Calculated properties

## Al4Ru2Ni4Co (P3m1), [11-20]–[1-100] shear strain: +0.75%
r²SCAN results
density of states N(E) averaged over approximately EF ± 0.4 eV: 0.655 states/eV per atom
degree of spin polarisation around EF: -28.79 %
highest spin magnetic moment among all atomic sites: 1.165 μB

## AlInAu6 (P4/mmm)
r²SCAN results
volume per atom: 17.6 Å³ per atom